Calculations on a gallium-on-indium substitution (GaIn) in Sn2InNi3 (P6/mmm) (on 1 of 6 sublattice sites) with DFT (r2SCAN) yield a substitution energy of 0.03 eV.

With TM, we obtain for a tellurium-on-zinc substitution (TeZn) in ZnGeO3 ilmenite (on 1 of 8 sublattice sites) (remark: doubtful: it includes the strain energy of another functional's geometry) a substitution energy of 5.11 eV.